Simulation summary

Compound & Case & Theory & Remark & Result \\
\hline
diamond cubic Si & complex formed by an interstitial hydrogen atom and a substitutional silver dopant, charge +1, spin 1/2, about C1 symmetry, nucleus: Si with 4 Si at 2.35 to 2.36 Å, 3.75 Å from the atom with the most spin & HSE06 & the isotropic part lacks core polarization & isotropic ²⁹Si hyperfine coupling a -19.3 MHz; axial ²⁹Si hyperfine coupling b (A∥ = a + 2b) -5.00 MHz \\
Mo(NMe2)4 adsorbed on amorphous HfO2 with 6.7 OH per nm² & not dissociated, surface concentration 0.84E14 cm-2 & rev-vdW-DF2//r2SCAN+rVV10 & not checked against measurements; one small patch, and a learned potential made the glass; at best metastable, as a reacted form is lower in r2SCAN+rVV10 & adsorption energy (negative if bound) -1.00 eV \\